Computed values

Within DFT-PBE, a neutral O vacancy in ferroelectric LiTaO3 (R3c) (40-atom cell, from the pure elements) is found to have an E_form of 6.38 eV.
Within DFT-HSE06, an isolated sheet of rhombohedral BiSbSe2Te (R3m, no. 160) (number of layers: 2) (remark: doubtful) is found to have a VBM depth below vacuum of 5.79 eV.
rhombohedral In4GaAs2Sb3 (R3m, no. 160) was studied in DFT-PBEsol, where its lattice parameter a equals 4.437 Å, its lattice parameter c equals 54.30 Å, its density equals 5.619 g/cc, its average distance from each atom to its closest neighbor equals 2.676 Å and its closest atom–atom distance equals 2.629 Å.
Within DFT-PBE, LaSnPb2 (P4/mmm) (remark: doubtful: the average over energy may be far from the value at the Fermi level itself, and can even change the other way) is found to have an electronic density of states near the Fermi level (within about 0.4 eV) of 0.622 states/eV per atom.
Within PBE+D3(BJ), a sheet of 3R-WS2 (R3m) (4 layers) is found to have an electron effective mass of 0.62 mₑ.
An isolated sheet of InGaS2 was studied in DFT-PBE (remark: doubtful), where its EA equals 4.36 eV.
Sb_Se in rhombohedral InGaSeTe (R3m, no. 160) ((0001) biaxial strain ε∥ = -2.4% (ordered-cell indexing), 1 of 7 sublattice sites) was studied in MACE-MPA-0+D3(BJ) (machine-learned potential), where its ΔE_sub equals 1.41 eV.
The (100) surface of Ag2Tl2AsCl (Pmn21) (9.2 Å film) was studied in DFT-PBE, where its VBM depth below vacuum equals 4.26 eV.